According to DFT (r2SCAN), LiTb3MgNi3 in Cm, monoclinic (remark: 4f moments left out) has a net magnetic moment of 0.0 μB per atom.
At the HSE06, with the vacuum from r2SCAN+rVV10 level, Li5TcO6(11-1) in C2/m, monoclinic shows an ionisation energy by HSE06 of 7.10 eV and an electron affinity by HSE06 at the most stable face of 4.52 eV.